Calculated properties

ordered ZrSi0.5Ge0.5O4 (I-4m2), biaxially strained by +1% in the (110) plane
functional: rigid-ion Morse (force field)
strain energy: 2.287 meV atom⁻¹
direction-averaged in-plane stress σ_ip (positive for tension): 3.174 GPa

NaInPbO4 (I-4)
functional: GGA-PBEsol
mean atomic volume: 18.9 A^3/atom

Sn2Se3Te (P3m1)
functional: rev-vdW-DF2
remark: without LO-TO splitting
highest optical phonon frequency at Γ: 222 cm⁻¹

RuSn3Sr (I4mm)
functional: GGA-PBEsol
remark: without LO-TO splitting
highest optical phonon frequency at Γ: 237 cm⁻¹

SSeSnZn (Cm)
functional: r2SCAN meta-GGA
E_form: -0.54 eV atom⁻¹

ordered Sn0.1Si0.9 (R3m)
functional: GGA-PBEsol
mean atomic volume: 21.3 A^3/atom

GaMoNbSc (P4mm)
functional: HSE06 hybrid DFT
computed bandgap: 0.00 eV

AsC2InMo4 (P-6m2)
functional: GGA-PBEsol
ρ(300 K): 48.4 micro-ohm cm